Computed values

With r2SCAN, we obtain for a Zn atom (bonded to 4 O; 2.48 Å from the defect) at an O vacancy holding two H (charge +2; as one H on metal and a hydroxyl; the missing O was bonded to 3 In and 1 Zn; nearest metals In at 2.0 Å, Zn at 2.3 Å, In at 2.4 Å, In at 2.8 Å and Zn at 2.8 Å) in a-In–Ga–Zn–O with cation ratio In:Ga:Zn = 2:1:3 (remark: not checked against measurements; a learned potential made the glass; without the cell's charged background, about 0.2 eV higher per unit of positive charge; with the core hole its sign may differ) an initial-state Zn 1s core-level shift (CLS) from the mean Zn binding energy in the defect-free film of 0.08 eV and an initial-state zinc 1s core-electron binding energy minus that of the same atom without the defect of 0.26 eV.
With r2SCAN, we obtain for a Zn atom (bonded to 4 O; 3.63 Å from the defect) at interstitial H (charge -1; as H on metal; nearest metals Zn at 1.7 Å, Zn at 1.8 Å, Zn at 1.9 Å, Zn at 2.6 Å and Zn at 3.3 Å) in non-crystalline Ga-Zn oxide of metal composition Ga:Zn = 1:2 (remark: not checked against measurements; a learned potential made the glass; usually not the lowest form at this charge; without the cell's charged background, about 0.2 eV higher per unit of positive charge; with the core hole its sign may differ) an initial-state Zn 1s core-level shift (CLS) from the mean Zn binding energy in the defect-free film of -0.19 eV and an initial-state zinc 1s core-electron binding energy minus that of the same atom without the defect of 0.01 eV.
With r2SCAN, we obtain for a Zn atom (bonded to 4 O; 3.80 Å from the defect) (the lower in shift of 2 such) at an O vacancy holding one H (charge +1; as H on metal; the missing O was bonded to 2 In and 2 Zn; nearest metals Zn at 1.9 Å, In at 2.0 Å, Zn at 2.3 Å, In at 2.4 Å and Zn at 3.3 Å) in non-crystalline In-Zn oxide of metal composition In:Zn = 1:2 (remark: not checked against measurements; a learned potential made the glass; without the cell's charged background, about 0.2 eV higher per unit of positive charge; with the core hole its sign may differ) an initial-state Zn 1s core-level shift (CLS) from the mean Zn binding energy in the defect-free film of -0.07 eV and an initial-state zinc 1s core-electron binding energy minus that of the same atom without the defect of 0.02 eV.
Calculations on a Zn atom (bonded to 3 O and 1 H; to 4 O without the defect; 1.73 Å from the defect) at an O vacancy holding one H (charge +1; as H on metal; the missing O was bonded to 2 Ga and 1 Zn; nearest metals Ga at 1.6 Å, Ga at 2.0 Å, Zn at 2.5 Å, Zn at 3.1 Å and Zn at 3.3 Å) in non-crystalline Ga-Zn oxide of metal composition Ga:Zn = 1:1 with r2SCAN (remark: not checked against measurements; a learned potential made the glass; without the cell's charged background, about 0.2 eV higher per unit of positive charge; with the core hole its sign may differ) yield an initial-state Zn 1s core-level shift (CLS) from the mean Zn binding energy in the defect-free film of 0.93 eV and an initial-state zinc 1s core-electron binding energy minus that of the same atom without the defect of 0.83 eV.
Calculations on a Zn atom (bonded to 5 O; 2.51 Å from the defect) at two interstitial H from a split H2 (charge 0; as one H on metal and a hydroxyl; the metals nearest to either H are Zn at 1.7 Å, Zn at 1.8 Å, Ga at 2.3 Å, Zn at 2.5 Å and In at 2.7 Å) in amorphous In-Ga-Zn oxide (In:Ga:Zn = 1:3:6) with r2SCAN (remark: not checked against measurements; a learned potential made the glass; with the core hole its sign may differ) yield an initial-state Zn 1s core-level shift (CLS) from the mean Zn binding energy in the defect-free film of -0.09 eV and an initial-state zinc 1s core-electron binding energy minus that of the same atom without the defect of 0.40 eV.
With r2SCAN, we obtain for a Zn atom (bonded to 4 O; 2.41 Å from the defect) at an O vacancy (charge +2; the missing O was bonded to 2 In and 2 Zn; nearest metals Zn at 2.3 Å, Zn at 2.4 Å, In at 2.5 Å, In at 2.6 Å and Zn at 2.9 Å) in amorphous In-Zn oxide (In:Zn = 1:3) (remark: not checked against measurements; a learned potential made the glass; without the cell's charged background, about 0.2 eV higher per unit of positive charge; with the core hole its sign may differ) an initial-state Zn 1s core-level shift (CLS) from the mean Zn binding energy in the defect-free film of 0.76 eV and an initial-state zinc 1s core-electron binding energy minus that of the same atom without the defect of 0.24 eV.
With r2SCAN, we obtain for a Zn atom (bonded to 4 O; 3.37 Å from the defect) at interstitial H (charge -1; as a hydroxyl; nearest metals Zn at 2.6 Å, In at 2.7 Å, Ga at 2.8 Å, Zn at 2.8 Å and In at 2.8 Å) in a-In–Ga–Zn–O with cation ratio In:Ga:Zn = 5:1:6 (remark: not checked against measurements; a learned potential made the glass; it may ionize in a larger cell; metals trap two of the electrons, and in HSE06 such forms are almost never as stable as charge +1; without the cell's charged background, about 0.2 eV higher per unit of positive charge; with the core hole its sign may differ) an initial-state Zn 1s core-level shift (CLS) from the mean Zn binding energy in the defect-free film of -0.16 eV and an initial-state zinc 1s core-electron binding energy minus that of the same atom without the defect of 0.05 eV.
With r2SCAN, we obtain for a Zn atom (bonded to 5 O; 3.10 Å from the defect) at an O vacancy with one H 2.7 Å away (charge -1; as H on metal; the missing O was bonded to 3 In and 1 Zn; the metals nearest to the vacant site are In at 1.5 Å, In at 2.1 Å, Zn at 2.2 Å, In at 2.4 Å and In at 3.7 Å) in non-crystalline In-Zn oxide of metal composition In:Zn = 2:1 (remark: not checked against measurements; a learned potential made the glass; it may ionize in a larger cell; metals trap two of the electrons, and in HSE06 such forms are almost never as stable as charge +1; without the cell's charged background, about 0.2 eV higher per unit of positive charge; with the core hole its sign may differ) an initial-state Zn 1s core-level shift (CLS) from the mean Zn binding energy in the defect-free film of -0.02 eV and an initial-state zinc 1s core-electron binding energy minus that of the same atom without the defect of -0.03 eV.
Calculations on a Zn atom (bonded to 4 O; 2.86 Å from the defect) at interstitial H (charge +1; as a hydroxyl; nearest metals Zn at 2.3 Å, Ga at 2.6 Å, Ga at 2.7 Å, In at 2.9 Å and Zn at 2.9 Å) in a-In–Ga–Zn–O with cation ratio In:Ga:Zn = 1:1:4 with r2SCAN (remark: not checked against measurements; a learned potential made the glass; without the cell's charged background, about 0.2 eV higher per unit of positive charge; with the core hole its sign may differ) yield an initial-state Zn 1s core-level shift (CLS) from the mean Zn binding energy in the defect-free film of -0.06 eV and an initial-state zinc 1s core-electron binding energy minus that of the same atom without the defect of 0.09 eV.
With r2SCAN, we obtain for a Zn atom (bonded to 4 O; 3.75 Å from the defect) at interstitial H (charge -1; as H on metal; nearest metals In at 1.8 Å, In at 2.0 Å, Ga at 3.2 Å, Zn at 3.3 Å and Ga at 3.5 Å) in a-In–Ga–Zn–O with cation ratio In:Ga:Zn = 3:1:1 (remark: not checked against measurements; a learned potential made the glass; usually not the lowest form at this charge; without the cell's charged background, about 0.2 eV higher per unit of positive charge; with the core hole its sign may differ) an initial-state Zn 1s core-level shift (CLS) from the mean Zn binding energy in the defect-free film of 0.19 eV and an initial-state zinc 1s core-electron binding energy minus that of the same atom without the defect of -0.14 eV.
With r2SCAN, we obtain for a Zn atom (bonded to 4 O; 3.71 Å from the defect) at an O vacancy holding one H (charge +1; as H on metal; the missing O was bonded to 2 In and 2 Zn; nearest metals Zn at 1.9 Å, In at 2.2 Å, In at 2.4 Å, Zn at 2.7 Å and Zn at 3.6 Å) in non-crystalline In-Zn oxide of metal composition In:Zn = 1:5 (remark: not checked against measurements; a learned potential made the glass; without the cell's charged background, about 0.2 eV higher per unit of positive charge; with the core hole its sign may differ) an initial-state Zn 1s core-level shift (CLS) from the mean Zn binding energy in the defect-free film of 0.06 eV and an initial-state zinc 1s core-electron binding energy minus that of the same atom without the defect of -0.03 eV.
With r2SCAN, we obtain for a Zn atom (bonded to 4 O; 2.82 Å from the defect) at interstitial H (charge -1; as H on metal; nearest metals Ga at 1.7 Å, Zn at 2.2 Å, In at 2.2 Å, Zn at 2.8 Å and In at 3.1 Å) in a-In–Ga–Zn–O with cation ratio In:Ga:Zn = 1:1:2 (remark: not checked against measurements; a learned potential made the glass; usually not the lowest form at this charge; without the cell's charged background, about 0.2 eV higher per unit of positive charge; with the core hole its sign may differ) an initial-state Zn 1s core-level shift (CLS) from the mean Zn binding energy in the defect-free film of -0.51 eV and an initial-state zinc 1s core-electron binding energy minus that of the same atom without the defect of -0.07 eV.
Calculations on a Zn atom (bonded to 4 O; 2.98 Å from the defect) at an O vacancy (charge +2; the missing O was bonded to 1 In, 1 Ga and 2 Zn; nearest metals Zn at 1.9 Å, Ga at 2.2 Å, In at 2.6 Å, Zn at 2.7 Å and Zn at 3.0 Å) in low-density amorphous InGaZnO4 (4.75 g/cm³) with r2SCAN (remark: not checked against measurements; a learned potential made the glass; includes a lasting rearrangement of the glass; without the cell's charged background, about 0.2 eV higher per unit of positive charge; with the core hole its sign may differ) yield an initial-state Zn 1s core-level shift (CLS) from the mean Zn binding energy in the defect-free film of 0.27 eV and an initial-state zinc 1s core-electron binding energy minus that of the same atom without the defect of -0.33 eV.
Calculations on a Zn atom (bonded to 4 O; 3.92 Å from the defect) at interstitial H (charge -1; as H on metal; nearest metals Ga at 1.8 Å, In at 2.1 Å, Ga at 2.5 Å, Zn at 2.6 Å and Ga at 2.6 Å) in amorphous In-Ga-Zn oxide (In:Ga:Zn = 1:3:2) with r2SCAN (remark: not checked against measurements; a learned potential made the glass; usually not the lowest form at this charge; without the cell's charged background, about 0.2 eV higher per unit of positive charge; with the core hole its sign may differ) yield an initial-state Zn 1s core-level shift (CLS) from the mean Zn binding energy in the defect-free film of -0.17 eV and an initial-state zinc 1s core-electron binding energy minus that of the same atom without the defect of 0.00 eV.
With r2SCAN, we obtain for a Zn atom (neighbours O at 1.93, 1.94, 2.09 and 2.19 Å; nearest metal Zn at 2.80 Å; 3.3 Å from the defect) at an O vacancy (charge +2; the missing O was bonded to 4 Zn; nearest metals Zn at 2.0 Å, Zn at 2.2 Å, Zn at 2.6 Å, Zn at 2.9 Å and Zn at 3.3 Å) in non-crystalline Ga-Zn oxide of metal composition Ga:Zn = 1:5 (remark: not checked against measurements; a learned potential made the glass; without the cell's charged background, about 0.2 eV higher per unit of positive charge; with the core hole its sign may differ) an initial-state Zn 1s core-level shift (CLS) from the mean Zn binding energy in the defect-free film of 0.68 eV and an initial-state zinc 1s core-electron binding energy minus that of the same atom without the defect of 0.99 eV.
Calculations on a Zn atom (bonded to 4 O; 3.38 Å from the defect) at an O vacancy holding one H (charge +1; as H on metal; the missing O was bonded to 3 Ga; nearest metals Ga at 1.7 Å, Ga at 2.1 Å, Ga at 3.0 Å, Ga at 3.0 Å and Zn at 3.1 Å) in amorphous Ga-Zn oxide (Ga:Zn = 2:1) with r2SCAN (remark: not checked against measurements; a learned potential made the glass; without the cell's charged background, about 0.2 eV higher per unit of positive charge; with the core hole its sign may differ) yield an initial-state Zn 1s core-level shift (CLS) from the mean Zn binding energy in the defect-free film of -0.08 eV and an initial-state zinc 1s core-electron binding energy minus that of the same atom without the defect of 0.04 eV.